Simulation summary

| Compound | Symmetry | Method | Density [g/cm3] |
|---|---|---|---|
| BeCoSe2O6 | C2 | r²SCAN+U | 4.19 |